DFT results

PBEsol run on Ag2Sr2CTe in No. 187 finished: formation energy = 0.0 eV per atom